Computed values

Q: What does EAM (force field) give for FePtNi$_6$ (space group Pmm2) (-0.5% biaxial strain in the (001) plane)?
A: The energy relative to the unstrained cell is 0.470 meV/atom and the mean in-plane stress, positive in tension is -1.381 GPa.